At the r2SCAN+rVV10 level, GdZn$_{3}$N$_{16}$H$_{32}$SeCl$_{7}$ [Pm, #6] shows a bulk modulus B$_{0}$ of 27 GPa.
According to PBEsol, Ni3Cu2 [C2/m] has a bulk modulus B$_{0}$ of 203 GPa.